DFT results

Within r2SCAN on HSE06 geometries, a scandium substitutional on hafnium adjacent to a carbon substitutional on oxygen in monoclinic HfO₂ (charge +1, spin 1, on the O site with 3 Hf at a mean 2.08 Å, about C1 symmetry, nucleus: Sc with 6 O at 2.06 to 2.19 Å and 1 C at 2.31 Å, part of the defect, 2.31 Å from the atom with the most spin) (remark: transition-metal guests' couplings missed their lab check; the ground state is unsure) is found to have a ⁴⁵Sc isotropic hfc constant of 11.1 MHz and an axial anisotropic part b of the scandium-45 hyperfine tensor (A∥ = a + 2b) of 7.55 MHz. Within r2SCAN on HSE06 geometries, C on O's site next to Sc on Zr's site in monoclinic ZrO2 [P21/c] (charge +1, spin 1, on the O site with 3 Zr at a mean 2.09 Å, about C1 symmetry, nucleus: Sc with 6 O at 2.03 to 2.22 Å and 1 C at 2.37 Å, part of the defect, 2.37 Å from the atom with the most spin) (remark: transition-metal guests' couplings missed their lab check) is found to have a ⁴⁵Sc isotropic hfc constant of -3.94 MHz and an axial anisotropic part b of the scandium-45 hyperfine tensor (A∥ = a + 2b) of 5.81 MHz.